1. Ni(CH3C(O)CHC(CH2)O)(acac) adsorbed on Al-terminated NiAl(100), acac: acetylacetonate: rev-vdW-DF2 (remark: some starts fell apart, so it may be short-lived) length of the Ni–O bond in the adsorbed state 1.98 angstrom